At the PET-MAD-S 1.6 (machine-learned potential) level, the point defect Zn_Ag (site 1 of 3) in rhombohedral Ag₅Cu₂ (R3̄m) (1/20 substitution) shows a substitution energy of -0.12 eV. At the r²SCAN level, the point defect Pt_Ca (11-fold site) in orthorhombic Ca₃SiO (Imma) (1/18 substitution) shows a substitution energy of 1.36 eV. At the rVV10 level, P substituting for S (site 6 of 8) in Ta2WVS8 (P3m1) (1 in 24) shows a substitution energy of 1.80 eV. At the OFR2 level, the point defect Sn_In in cubic La₆In₂NO (Fm3̄m) (1/8 substitution) (remark: doubtful: it includes the strain energy of another functional's geometry) shows a substitution energy of -0.70 eV.